a shorted capacitor of tetragonal (P4mm) PbZr0.5Ti0.5O3 (001) between Au(001) electrodes, 17 cation planes thick, ending in PbO, ordered alloy, fcc Au strained to fit the film, abrupt single-domain model, at the interface that the polarization points toward; r²SCAN+rVV10 (remark: not checked against measurements); areal density of contacts from the film's Pb to the electrode's Au 6.3 per nm²; shortest length of contacts from the film's Pb to the electrode's Au 2.72 Å; mean length of contacts from the film's Pb to the electrode's Au 2.72 Å